Relaxed structures from a DFT study of interstitial H near the interface of Hf0.5Zr0.5O2/SiO2 on Si(001)

They can include metastable forms and reference structures, such as a clean host or a free molecule. Learned potentials proposed many of the starting structures, and made any amorphous part.

A periodic cell (H5Hf17O130Si122Zr16, net moment 1 μB), relaxed in r2SCAN:
290
Lattice="10.8885 0 0 0 10.8885 0 1.0861 -0.355 38.0228" pbc="T T T"
O 2.861 2.745 0.139
O 8.328 8.129 0.203
Si 4.04 3.87 0.285
Si 9.47 9.287 0.268
Si 1.6 1.746 0.41
Si 2.015 7.064 0.387
Si 4.115 9.403 0.42
Si 7.216 6.982 0.501
Si 7.522 1.816 0.568
Si 9.193 3.595 0.603
Si 0.251 8.163 1.546
Si 2.835 0.067 1.612
Si 8.491 0.036 1.717
Si 5.683 2.795 1.651
Si 3.039 5.475 1.726
Si 5.644 8.207 1.743
Si 0.111 2.777 1.85
Si 8.321 5.398 1.803
Si 4.279 1.392 2.976
Si 9.795 6.809 3.002
Si 1.539 9.546 3
Si 7.042 9.586 3.048
Si 1.569 4.169 3.071
Si 4.353 6.817 3.132
Si 9.793 1.31 3.195
Si 6.935 4.116 3.16
Si 5.635 0.039 4.385
Si 8.356 2.718 4.443
Si 2.935 2.751 4.378
Si 0.223 5.501 4.444
Si 2.92 8.202 4.388
Si 8.411 8.18 4.372
Si 0.264 -0.038 4.495
Si 5.653 5.479 4.537
Si 1.613 1.385 5.792
Si 6.987 1.374 5.785
Si 4.257 4.093 5.805
Si 9.739 4.104 5.779
Si 7.064 6.849 5.809
Si 1.575 6.858 5.786
Si 9.741 9.511 5.798
Si 4.291 9.555 5.767
Si 8.366 0.008 7.118
Si 0.218 2.739 7.137
Si 5.64 2.74 7.142
Si 2.915 5.483 7.139
Si 5.666 8.201 7.142
Si 2.955 0.028 7.164
Si 8.397 5.461 7.168
Si 0.21 8.17 7.167
Si 4.318 1.389 8.53
Si 9.72 1.372 8.483
Si 1.565 4.126 8.497
Si 7.001 4.093 8.503
Si 4.298 6.82 8.499
Si 9.748 6.819 8.543
Si 1.573 9.539 8.505
Si 7.032 9.557 8.51
Si 11.058 -0.013 9.837
Si 2.957 2.794 9.843
Si 5.696 0.033 9.876
Si 8.347 2.717 9.858
Si 5.65 5.455 9.87
Si 11.1 5.452 9.892
Si 2.952 8.189 9.865
Si 8.369 8.186 9.886
Si 1.562 1.39 11.082
Si 9.681 4.095 11.204
Si 1.585 6.829 11.227
Si 6.991 6.824 11.234
Si 4.356 9.544 11.207
Si 7.027 1.367 11.296
Si 4.318 4.113 11.282
Si 9.706 9.545 11.278
Si 2.969 0.096 12.41
Si 11.055 2.663 12.439
Si 2.963 5.521 12.615
Si 8.34 5.47 12.591
Si 5.68 8.187 12.644
Si 11.107 8.179 12.591
Si 8.327 -0.032 12.708
Si 5.678 2.736 12.67
Si 1.52 4.049 13.716
Si 1.67 9.615 13.751
Si 4.278 1.32 13.945
Si 9.782 1.333 13.94
Si 7.014 4.126 14.045
Si 9.73 6.824 13.954
Si 4.254 6.919 14.061
Si 6.998 9.49 14.171
Si 2.615 2.526 15.069
Si 10.935 5.187 15.091
Si 0.556 0.189 15.169
Si 8.726 2.972 15.21
Si 3.277 8.774 15.227
Si 5.848 5.766 15.333
Si 5.088 10.406 15.257
Si 8.233 7.856 15.481
O 1.565 1.395 15.622
O 9.844 4.087 15.701
O 7.053 6.772 15.787
H 0.841 5.813 16.171
O 3.034 3.362 16.4
O 8.168 2.195 16.536
O 11.19 10.242 16.563
H 5.361 -0.051 16.659
O 5.114 5.4 16.742
O 2.479 8.639 16.688
O 8.894 8.119 16.972
Si 1.274 9.353 17.532
Si 2.563 3.397 17.947
O 6.447 3.526 17.927
Si 7.845 2.714 18.036
O 10.001 5.927 17.994
O 1.041 3.993 18.077
Si 5.292 4.637 18.146
Si 9.772 7.519 18.21
O 11.219 8.243 18.23
O 2.639 1.901 18.53
O 9.2 3.489 18.523
O 3.798 4.208 18.645
Si 10.477 4.512 18.648
O 1.957 10.257 18.685
O 7.472 1.493 18.999
O 5.912 5.559 19.324
Si 2.048 0.767 19.496
O 9.012 7.765 19.65
O 11.435 1.272 19.884
O 6.654 10.079 20.003
O 10.712 4.766 20.221
Si 7.531 0.542 20.293
O 9.127 0.241 20.496
O 2.936 0.601 20.831
Si 6.335 5.186 20.845
Si 10.399 1.027 21.077
O 7.788 4.545 21.119
Si 9.183 8.012 21.25
Hf 5.966 8.798 21.321
O 5.237 4.141 21.473
O 6.325 6.661 21.536
O 10.341 8.99 21.637
O 7.072 1.218 21.677
O 3.216 5.735 21.738
Zr 9.702 4.475 21.836
O 10.031 2.409 21.915
O 4.114 8.221 21.916
O 9.325 6.604 22.096
O 7.827 8.575 22.052
O 2.78 3.133 22.199
Si 3.848 4.336 22.246
O 1.523 7.683 22.212
O 11.119 0.322 22.357
Si 2.994 7.173 22.428
O 5.396 10.257 22.592
Hf 3.112 1.035 22.742
O 11.273 4.783 23.186
Zr 0.681 9.239 23.175
O 2.587 9.985 23.322
Zr 7.559 6.633 23.368
Hf 6.572 0.841 23.569
O 4.832 1.886 23.555
O 1.642 1.773 23.898
O 3.827 4.532 23.915
O 6.424 4.999 23.863
Hf 10.416 1.564 23.979
O 8.411 1.968 24.04
O 8.834 4.878 23.964
O 3.322 7.175 24.092
O 5.857 7.604 24.093
Hf 1.81 3.832 24.247
Zr 4.441 9.2 24.179
Zr 10.401 6.042 24.778
O 8.716 7.473 24.811
O 11.456 7.858 24.753
O 10.619 10.651 24.792
O 6.275 10.143 24.899
Hf 5.01 5.926 25.044
Zr 7.49 3.615 25.068
O 3.764 0.256 25.195
O 10.967 3.056 25.321
O 6.515 1.72 25.515
O 1.365 5.479 25.506
H 1.718 0.98 25.714
Zr 4.487 2.259 25.716
O 2.661 3.074 26.005
O 5.563 4.037 26.018
Hf 2.123 7.313 26.091
O 3.742 8.66 26.091
O 6.702 6.274 26.341
O 3.736 6.011 26.578
O 8.567 9.761 26.578
O 1.552 0.819 26.67
O 9.788 6.002 26.658
Hf 8.286 7.64 26.823
Hf 10.435 10.36 26.839
Zr 6.584 10.636 26.855
O 7.993 3.747 26.964
O 1.319 9.162 26.951
Zr 3.215 10.354 27.05
O 10.009 1.429 27.165
Hf 0.914 2.786 27.284
O 4.704 1.111 27.426
O 6.613 8.701 27.659
Zr 6.51 4.97 27.947
O 9.99 7.982 28.04
O 1.885 6.893 28.13
O 7.28 1.153 28.236
O 10.376 3.935 28.26
Hf 8.855 2.473 28.43
O 2.23 3.833 28.427
O 4.894 3.782 28.588
Zr 3.386 5.521 28.598
O 8.034 6.211 28.608
Hf 9.958 5.89 28.8
O 5.228 6.454 28.928
O 10.639 10.365 28.924
O 2.756 9.731 29.033
Zr 11.714 8.544 29.069
Zr 5.617 1.969 29.235
O 1.007 1.841 29.33
O 7.309 3.488 29.466
Hf 5.845 8.342 29.475
O 5.431 10.46 29.609
O 3.781 1.524 30.003
O 11.031 6.964 30.196
O 9.307 1.907 30.325
Hf 2.387 2.976 30.283
O 2.92 5.119 30.489
O 7.44 8.2 30.495
Hf 3.687 10.385 30.619
Zr 10.91 0.513 30.658
O 9.546 4.699 30.799
O 4.485 8.516 31.012
O 11.742 9.379 30.998
O 5.852 2.559 31.329
Zr 7.925 3.286 31.479
O 1.978 0.885 31.669
O 1.037 3.668 31.688
Si 10.583 4.513 32.012
Si 7.728 8.425 32.063
O 3.489 3.371 32.178
O 7.087 4.988 32.163
Hf 11.162 7.877 32.242
O 2.407 7.237 32.341
O 9.894 0.142 32.371
O 9.178 7.857 32.365
O 7.477 9.982 32.4
Si 4.842 2.617 32.602
Zr 2.518 5.194 32.568
O 7.809 1.734 32.703
O 11.247 5.813 32.691
O 3.213 9.858 32.776
O 6.51 7.631 32.888
Si 8.418 0.278 33.01
O 4.289 1.12 32.964
Si 2.762 0.5 33.065
O 9.771 3.617 33.137
O 4.741 5.973 33.06
Hf 4.067 7.976 33.052
Si 6.388 5.976 33.202
O 5.449 3.339 33.935
O 11.219 8.736 34.03
O 1.939 0.808 34.385
O 2.435 5.239 34.532
O 8.269 0.101 34.632
O 7.202 5.852 34.61
Si 9.994 3.468 34.797
O 3.417 7.656 34.915
O 11.518 2.907 35.142
O 8.794 2.547 35.332
O 9.268 7.495 35.345
O 3.495 2.565 35.411
O 9.662 4.943 35.356
Si 1.964 1.98 35.518
Si 5.121 2.825 35.463
Si 2.449 6.496 35.55
Si 10.764 8.169 35.461
Si 7.822 1.278 35.645
O 6.208 1.6 35.615
Si 8.505 6.082 35.566
O 11.83 7.016 35.85
O 5.445 3.836 36.704
O 10.811 9.261 36.695
O 1.873 1.291 36.983
O 2.885 5.915 37.005
O 8.176 0.815 37.142
O 7.89 6.004 37.068
H 5.85 9.617 37.231
H 10.761 3.663 37.295
O 4.117 7.913 37.971

A periodic cell (H5Hf17O130Si122Zr16, charge +1), relaxed in r2SCAN:
290
Lattice="10.8885 0 0 0 10.8885 0 1.0861 -0.355 38.0228" pbc="T T T"
O 2.853 2.739 0.115
O 8.322 8.118 0.179
Si 4.032 3.863 0.286
Si 9.461 9.278 0.27
Si 1.595 1.74 0.413
Si 2.008 7.06 0.393
Si 4.105 9.395 0.414
Si 7.209 6.976 0.501
Si 7.515 1.809 0.572
Si 9.184 3.588 0.599
Si 0.243 8.16 1.548
Si 2.83 0.061 1.61
Si 8.484 0.03 1.718
Si 5.675 2.791 1.65
Si 3.034 5.47 1.726
Si 5.636 8.204 1.738
Si 0.106 2.775 1.847
Si 8.316 5.393 1.799
Si 4.272 1.388 2.975
Si 9.788 6.805 3.002
Si 1.533 9.544 3.001
Si 7.034 9.582 3.047
Si 1.562 4.167 3.071
Si 4.349 6.814 3.13
Si 9.788 1.307 3.192
Si 6.929 4.113 3.158
Si 5.63 0.038 4.384
Si 2.93 2.749 4.377
Si 8.352 2.717 4.441
Si 0.218 5.501 4.444
Si 2.916 8.2 4.386
Si 8.405 8.178 4.371
Si 0.26 -0.038 4.495
Si 5.65 5.478 4.536
Si 1.609 1.385 5.792
Si 6.982 1.374 5.784
Si 4.252 4.093 5.803
Si 9.734 4.103 5.778
Si 7.06 6.849 5.809
Si 1.571 6.858 5.785
Si 9.736 9.512 5.797
Si 4.287 9.555 5.766
Si 8.363 0.01 7.117
Si 0.216 2.742 7.136
Si 5.637 2.742 7.14
Si 2.913 5.485 7.138
Si 5.663 8.204 7.142
Si 2.953 0.031 7.163
Si 8.395 5.463 7.168
Si 0.207 8.173 7.165
Si 4.315 1.393 8.529
Si 9.717 1.375 8.481
Si 1.563 4.13 8.497
Si 6.998 4.096 8.501
Si 4.295 6.823 8.498
Si 9.746 6.822 8.542
Si 1.57 9.543 8.503
Si 7.029 9.56 8.51
Si 11.056 -0.008 9.836
Si 2.956 2.798 9.843
Si 5.696 0.039 9.875
Si 8.345 2.722 9.856
Si 5.649 5.46 9.869
Si 11.099 5.458 9.891
Si 2.95 8.195 9.862
Si 8.369 8.191 9.886
Si 1.56 1.395 11.081
Si 9.68 4.102 11.2
Si 1.584 6.838 11.227
Si 6.99 6.83 11.233
Si 4.354 9.55 11.205
Si 7.028 1.374 11.296
Si 4.318 4.119 11.281
Si 9.705 9.552 11.278
Si 2.968 0.103 12.409
Si 11.052 2.671 12.437
Si 2.964 5.529 12.612
Si 8.342 5.478 12.59
Si 5.68 8.196 12.641
Si 11.109 8.19 12.593
Si 8.329 -0.021 12.71
Si 5.68 2.745 12.669
Si 1.517 4.059 13.71
Si 1.671 9.625 13.756
Si 4.28 1.328 13.942
Si 9.783 1.344 13.945
Si 7.018 4.134 14.046
Si 9.731 6.834 13.954
Si 4.256 6.928 14.057
Si 6.997 9.501 14.168
Si 2.618 2.539 15.058
Si 10.936 5.197 15.089
Si 0.565 0.208 15.171
Si 8.732 2.987 15.215
Si 3.281 8.781 15.224
Si 5.856 5.781 15.324
Si 5.089 10.416 15.255
Si 8.233 7.87 15.477
O 1.572 1.414 15.635
O 9.848 4.1 15.723
O 7.059 6.782 15.797
H 0.842 5.822 16.172
O 3.046 3.392 16.384
O 8.177 2.217 16.556
O 11.199 10.265 16.575
H 5.359 -0.044 16.66
O 5.122 5.415 16.739
O 2.485 8.646 16.693
O 8.892 8.137 16.979
Si 1.283 9.365 17.526
Si 2.581 3.421 17.926
Si 7.855 2.739 18.046
O 6.461 3.557 17.963
O 10.002 5.948 18.011
O 1.054 4.002 18.082
Si 5.298 4.665 18.142
Si 9.776 7.543 18.206
O 11.222 8.266 18.244
O 2.675 1.92 18.505
O 9.213 3.502 18.56
O 3.806 4.231 18.648
Si 10.492 4.529 18.637
O 1.97 10.264 18.693
O 7.468 1.525 19.026
O 5.91 5.599 19.325
Si 2.092 0.784 19.464
O 9.023 7.792 19.663
O 0.612 1.312 19.903
O 6.668 10.095 20.035
O 10.741 4.793 20.217
Si 7.567 0.556 20.293
O 9.169 0.272 20.466
O 3.021 0.621 20.788
Si 6.344 5.236 20.837
Si 10.433 1.062 21.059
O 7.802 4.612 21.144
Si 9.199 8.052 21.252
Hf 5.974 8.843 21.362
O 5.254 4.185 21.478
O 6.34 6.72 21.526
O 10.348 9.039 21.649
O 7.125 1.185 21.71
O 3.199 5.747 21.741
Zr 9.729 4.513 21.814
O 10.041 2.44 21.907
O 4.13 8.243 21.919
O 9.361 6.65 22.118
O 7.841 8.618 22.076
Si 3.862 4.357 22.248
O 1.539 7.717 22.207
O 2.845 3.095 22.259
O 11.133 0.37 22.36
Si 3.005 7.195 22.424
O 5.245 10.412 22.601
Hf 3.365 0.97 22.665
O 11.307 4.763 23.196
Zr 0.702 9.276 23.166
O 2.615 10.019 23.308
Zr 7.587 6.664 23.357
Hf 6.604 0.866 23.598
O 4.954 1.991 23.636
O 6.456 5.045 23.846
Hf 10.386 1.583 23.945
O 1.798 1.669 23.931
O 3.84 4.607 23.906
O 8.422 1.985 24.043
O 8.863 4.894 23.975
O 3.338 7.223 24.099
O 5.872 7.65 24.079
Zr 4.435 9.224 24.216
Hf 1.871 3.865 24.274
O 11.491 7.87 24.738
O 10.627 -0.205 24.77
H 1.938 1.216 24.787
Zr 10.429 6.067 24.764
O 8.729 7.482 24.831
O 6.298 10.146 24.889
Hf 5.041 5.954 25.029
Zr 7.512 3.653 25.065
O 3.778 0.312 25.175
O 11.049 2.997 25.271
O 1.404 5.479 25.495
O 6.608 1.68 25.606
Zr 4.573 2.219 25.834
O 2.722 3.023 25.986
O 5.599 4.045 25.962
Hf 2.157 7.324 26.089
O 3.725 8.757 26.122
O 6.718 6.281 26.349
O 3.77 6.039 26.563
O 9.813 6.007 26.643
O 8.647 9.755 26.576
Zr 6.848 -0.245 26.814
O 1.501 0.778 26.821
Hf 8.314 7.588 26.844
Hf 10.546 10.441 26.844
O 8.012 3.758 26.959
O 1.289 9.126 26.951
Zr 3.055 10.453 27.038
O 9.968 1.467 27.14
Hf 0.944 2.706 27.271
O 4.751 0.875 27.438
O 6.533 8.798 27.622
Zr 6.506 4.928 27.946
O 1.901 6.871 28.116
O 9.964 7.922 28.112
O 7.321 1.122 28.249
O 10.406 3.928 28.248
O 2.256 3.77 28.406
Hf 8.889 2.511 28.469
O 4.92 3.628 28.457
Zr 3.368 5.476 28.579
O 8.034 6.18 28.592
Hf 9.966 5.862 28.837
O 5.23 6.397 28.915
O 10.627 10.341 28.921
O 2.777 9.711 28.999
Zr 11.707 8.512 29.081
Zr 5.636 1.876 29.287
O 0.952 1.848 29.374
O 7.304 3.468 29.472
Hf 5.798 8.326 29.476
O 5.448 10.464 29.731
O 3.751 1.495 29.962
O 11.081 6.914 30.202
O 9.291 1.893 30.345
Hf 2.369 2.949 30.296
O 2.946 5.073 30.464
O 7.4 8.176 30.465
Hf 3.658 10.363 30.63
Zr 10.895 0.487 30.678
O 9.545 4.689 30.788
O 4.438 8.465 30.976
O 11.75 9.357 30.991
O 5.832 2.536 31.325
Zr 7.918 3.264 31.507
O 1.97 0.864 31.671
O 1.033 3.675 31.695
Si 10.571 4.507 32.019
Si 7.716 8.396 32.038
O 3.475 3.341 32.176
O 7.073 4.968 32.154
O 2.399 7.208 32.339
O 9.174 7.83 32.303
Hf 11.162 7.858 32.261
O 9.879 0.122 32.378
O 7.475 9.952 32.379
Si 4.828 2.591 32.611
Zr 2.513 5.171 32.582
O 7.783 1.698 32.695
O 11.227 5.803 32.709
O 3.202 9.831 32.765
O 4.282 1.087 32.947
O 6.498 7.606 32.863
Si 8.398 0.247 33.017
Si 2.753 0.474 33.073
O 9.744 3.599 33.12
O 4.729 5.949 33.053
Hf 4.058 7.949 33.059
Si 6.378 5.953 33.201
O 5.442 3.316 33.931
O 11.193 8.732 34.025
O 1.929 0.781 34.386
O 2.431 5.221 34.529
O 8.238 0.07 34.632
O 7.191 5.836 34.602
Si 9.977 3.444 34.795
O 3.405 7.633 34.903
O 11.505 2.885 35.115
O 8.776 2.516 35.304
O 9.643 4.921 35.339
O 9.255 7.476 35.321
O 3.481 2.549 35.386
Si 1.952 1.962 35.519
Si 5.108 2.808 35.47
Si 10.745 8.158 35.464
O 6.191 1.578 35.608
Si 8.493 6.066 35.567
Si 2.435 6.479 35.556
Si 7.803 1.253 35.651
O 11.813 6.997 35.819
O 5.436 3.827 36.695
O 10.804 9.248 36.689
O 1.862 1.282 36.981
O 2.868 5.907 37.006
O 8.169 0.804 37.142
O 7.881 5.992 37.063
H 5.836 9.609 37.222
H 10.743 3.646 37.282
O 4.108 7.904 37.956

A periodic cell (H5Hf17O130Si122Zr16, net moment 1 μB), relaxed in r2SCAN:
290
Lattice="10.8885 0 0 0 10.8885 0 1.0861 -0.355 38.0228" pbc="T T T"
O 2.858 2.736 0.15
O 8.321 8.12 0.208
Si 4.038 3.861 0.291
Si 9.468 9.273 0.269
Si 1.598 1.736 0.421
Si 2.012 7.054 0.387
Si 4.11 9.394 0.424
Si 7.21 6.972 0.504
Si 7.518 1.805 0.579
Si 9.19 3.585 0.61
Si 0.248 8.153 1.55
Si 2.833 0.058 1.621
Si 8.492 0.026 1.722
Si 5.68 2.789 1.66
Si 3.037 5.468 1.73
Si 5.64 8.199 1.747
Si 8.318 5.389 1.808
Si 0.108 2.77 1.858
Si 4.277 1.386 2.984
Si 9.791 6.802 3.007
Si 1.535 9.538 3.006
Si 1.566 4.164 3.077
Si 4.349 6.812 3.137
Si 7.039 9.579 3.052
Si 9.789 1.303 3.202
Si 6.932 4.11 3.168
Si 5.634 0.034 4.391
Si 2.933 2.746 4.385
Si 8.353 2.713 4.45
Si 0.22 5.496 4.449
Si 2.917 8.196 4.395
Si 8.408 8.174 4.377
Si 5.65 5.475 4.543
Si 0.261 10.844 4.502
Si 1.61 1.381 5.798
Si 6.983 1.37 5.792
Si 4.254 4.09 5.811
Si 9.736 4.1 5.785
Si 7.061 6.846 5.815
Si 1.571 6.853 5.793
Si 9.737 9.506 5.805
Si 4.288 9.551 5.773
Si 8.363 0.004 7.125
Si 0.216 2.736 7.144
Si 5.638 2.739 7.149
Si 2.911 5.479 7.146
Si 5.664 8.199 7.149
Si 2.953 0.026 7.171
Si 8.395 5.459 7.174
Si 0.206 8.167 7.174
Si 4.314 1.39 8.537
Si 9.717 1.369 8.488
Si 1.561 4.124 8.507
Si 7 4.092 8.51
Si 4.295 6.818 8.504
Si 1.569 9.538 8.511
Si 7.027 9.556 8.519
Si 9.744 6.817 8.551
Si 11.056 -0.011 9.845
Si 5.692 0.037 9.883
Si 8.347 2.716 9.865
Si 2.953 2.793 9.854
Si 5.647 5.454 9.875
Si 11.095 5.452 9.901
Si 2.949 8.189 9.868
Si 8.366 8.187 9.894
Si 1.558 1.39 11.095
Si 9.682 4.091 11.214
Si 1.582 6.831 11.232
Si 6.985 6.825 11.239
Si 4.347 9.549 11.21
Si 7.025 1.371 11.304
Si 4.316 4.114 11.29
Si 9.704 9.548 11.284
Si 2.961 0.094 12.425
Si 11.058 2.665 12.459
Si 2.96 5.525 12.621
Si 8.332 5.466 12.593
Si 5.672 8.196 12.641
Si 11.108 8.185 12.596
Si 8.327 -0.025 12.716
Si 5.675 2.738 12.68
Si 1.53 4.051 13.736
Si 1.659 9.62 13.775
Si 9.729 6.822 13.942
Si 4.275 1.32 13.954
Si 9.777 1.338 13.958
Si 7.005 4.132 14.058
Si 4.243 6.939 14.057
Si 6.991 9.495 14.167
Si 2.625 2.528 15.094
Si 10.937 5.197 15.092
Si 0.552 0.2 15.196
Si 8.724 2.985 15.222
Si 5.835 5.79 15.323
Si 3.266 8.782 15.251
Si 5.086 10.408 15.267
Si 8.232 7.858 15.457
O 1.565 1.406 15.64
O 9.846 4.099 15.706
O 7.054 6.778 15.783
H 0.845 5.83 16.167
O 3.067 3.333 16.437
O 8.177 2.22 16.562
O 11.197 10.271 16.603
H 5.368 -0.047 16.666
O 5.066 5.465 16.727
O 2.473 8.655 16.718
O 8.915 8.126 16.935
Si 1.276 9.377 17.572
O 6.506 3.675 17.885
Si 7.853 2.79 18.042
Si 2.601 3.401 17.985
O 10.033 5.939 17.977
O 1.075 3.997 18.099
Si 5.303 4.726 18.134
Si 9.766 7.526 18.187
O 11.198 8.278 18.267
O 9.236 3.506 18.547
O 2.688 1.922 18.615
O 3.834 4.24 18.66
Si 10.512 4.536 18.657
O 1.978 10.273 18.726
O 7.367 1.62 19.021
O 5.915 5.679 19.295
Si 2.095 0.769 19.563
O 8.927 7.739 19.593
O 0.609 1.282 19.971
O 6.624 10.16 19.985
O 10.747 4.826 20.223
Si 7.516 0.621 20.267
O 9.12 0.33 20.354
Si 6.379 5.313 20.806
O 2.993 0.581 20.897
Si 10.357 1.065 21.067
O 7.828 4.669 21.078
Si 9.141 8.029 21.177
Hf 5.98 8.909 21.339
O 5.3 4.268 21.448
O 10.36 8.972 21.446
O 6.339 6.778 21.524
O 7.128 1.238 21.696
O 3.254 5.854 21.721
Zr 9.735 4.52 21.839
O 10.034 2.462 21.893
O 4.14 8.35 22.037
O 7.851 8.677 22.033
O 2.931 3.196 22.134
O 9.321 6.67 22.089
Si 3.919 4.462 22.226
O 1.575 7.823 22.195
O 10.888 0.273 22.38
Si 3.019 7.262 22.47
O 5.35 10.385 22.611
Hf 3.286 1.209 22.745
Zr 11.369 9.198 23.13
O 11.318 4.845 23.161
Zr 7.59 6.661 23.379
O 2.422 10.076 23.434
Hf 6.621 0.896 23.595
O 4.987 2.055 23.601
O 1.633 1.843 23.686
O 3.843 4.652 23.88
O 6.464 5.044 23.864
Hf 10.451 1.582 23.983
O 8.444 1.997 24.046
O 8.863 4.894 23.956
O 3.33 7.245 24.126
O 5.892 7.633 24.14
Hf 1.865 3.868 24.219
Zr 4.533 9.213 24.222
H 2.279 10.544 24.284
O 11.438 7.846 24.711
O 10.672 -0.23 24.793
Zr 10.424 6.017 24.82
O 8.728 7.476 24.838
O 6.322 10.158 24.903
O 3.759 0.345 25.024
Zr 7.491 3.628 25.089
Hf 5.048 5.933 25.08
O 11.014 3.116 25.274
O 1.408 5.516 25.505
O 6.604 1.694 25.593
Zr 4.509 2.17 25.845
O 2.677 3.086 25.938
O 5.585 4.064 26.017
Hf 2.152 7.372 26.082
O 3.723 8.818 26.089
O 6.721 6.29 26.384
O 3.761 6.091 26.585
O 8.665 9.747 26.592
O 9.787 6.009 26.688
Zr 6.85 -0.215 26.834
O 1.46 0.815 26.917
Hf 8.31 7.607 26.869
O 1.26 9.136 26.941
Hf 10.552 10.47 26.864
O 8.015 3.754 26.978
Zr 3.089 10.558 27.033
O 9.952 1.51 27.097
Hf 0.946 2.752 27.199
O 4.897 0.752 27.441
O 6.548 8.808 27.647
Zr 6.501 4.915 27.968
O 1.882 6.881 28.116
O 9.952 7.92 28.152
O 7.374 1.122 28.28
O 10.422 3.951 28.272
O 2.27 3.76 28.395
Hf 8.921 2.527 28.482
O 4.918 3.621 28.515
Zr 3.352 5.487 28.573
O 8.023 6.18 28.63
Hf 9.956 5.875 28.861
O 5.217 6.395 28.931
O 10.613 10.355 28.947
O 2.771 9.699 28.983
Zr 11.715 8.524 29.072
Zr 5.657 1.847 29.277
O 0.918 1.876 29.439
O 7.317 3.463 29.486
Hf 5.797 8.323 29.48
O 5.454 10.452 29.792
O 3.743 1.473 29.92
O 11.089 6.93 30.228
Hf 2.378 2.945 30.278
O 9.276 1.891 30.38
O 2.912 5.092 30.464
O 7.397 8.179 30.483
Hf 3.632 10.347 30.613
Zr 10.901 0.496 30.689
O 9.556 4.679 30.819
O 4.42 8.442 30.98
O 0.893 9.364 30.999
O 5.853 2.501 31.335
Zr 7.928 3.246 31.507
O 2 0.859 31.688
O 1.058 3.67 31.727
Si 10.589 4.496 32.039
Si 7.724 8.403 32.047
O 3.509 3.35 32.155
O 7.086 4.959 32.167
Hf 11.173 7.854 32.242
O 9.182 7.839 32.32
O 9.896 0.127 32.411
O 2.402 7.206 32.358
O 7.486 9.957 32.402
Si 4.846 2.591 32.613
Zr 2.522 5.166 32.568
O 7.797 1.707 32.747
O 11.235 5.8 32.726
O 3.232 9.833 32.788
O 6.511 7.607 32.879
Si 8.413 0.25 33.036
O 4.294 1.107 33.004
Hf 4.071 7.947 33.046
Si 2.777 0.472 33.086
O 4.743 5.946 33.058
O 9.769 3.589 33.15
Si 6.39 5.952 33.201
O 5.447 3.326 33.941
O 11.211 8.721 34.029
O 1.944 0.777 34.401
O 2.444 5.21 34.533
O 7.202 5.834 34.611
O 8.251 0.062 34.657
Si 9.992 3.438 34.81
O 3.424 7.629 34.912
O 11.517 2.881 35.153
O 8.798 2.511 35.345
O 9.271 7.469 35.344
O 3.491 2.55 35.421
O 9.653 4.913 35.37
Si 1.964 1.956 35.528
Si 5.117 2.811 35.469
Si 2.454 6.473 35.546
Si 10.765 8.147 35.46
O 6.202 1.585 35.626
Si 8.503 6.06 35.57
Si 7.813 1.251 35.659
O 11.834 6.994 35.842
O 5.442 3.823 36.709
O 10.812 9.238 36.696
O 1.872 1.272 36.996
O 2.885 5.901 37.007
O 7.885 5.992 37.072
O 8.162 0.796 37.16
H 5.844 9.611 37.236
H 10.761 3.653 37.303
O 4.112 7.905 37.974
